First-principles data

[r²SCAN+rVV10//rev-vdW-DF2] CH3CH(CH3)OH* decomposition to CH3CH(CH2)OH* and H* on the (111) face of iridium carrying 3.1 acetylacetonate groups per square nanometer, 1.61 nm² cell, acac: acetylacetonate (remark: the same calculation in rev-vdW-DF2 missed its lab check on clean surfaces' barriers; the layer has a lower arrangement that the search missed; the layer rearranges into a higher form than its reference, and a lower one may exist; the search may have missed a lower arrangement of the layer; it binds differently on the clean surface; the clean surface's cell may differ in width): coverage-induced shift of the transition-state energy from its clean-surface value, both relative to the gas phase = 1.08 eV
[optB88-vdW//rev-vdW-DF2] the reaction BH3* → BH2* + H* on Rh(211) precovered with 1.7 acac per nm², 1.78 nm² cell, acac: acetylacetonate (remark: the same calculation in rev-vdW-DF2 missed its lab check on clean surfaces' barriers; the clean surface's cell may differ in width): coverage-induced shift of the transition-state energy from its clean-surface value, both relative to the gas phase = -0.01 eV